Computed values

[r²SCAN+rVV10] Ta2O5 (amorphous), reaction Ta-O + NH3 → Ta-NH2 + H-O of one molecule with one Ta-O bond, at one 1.92 Å bond picked for a low product, with the attacked Ta bonded to 5 O, and the leaving O to 2 Ta at an angle of 153° to the bond, in the product (remark: a learned potential made the glass; other bonds change too; the attacked bond doesn't fully break): Ta···O separation of the attacked centre and the leaving atom = 2.17 Å, separation between the Ta under attack and the incoming molecule's N = 2.32 Å, r(N_mol···H_transferred) = 2.59 Å, r(leaving O···transferred H) = 1.01 Å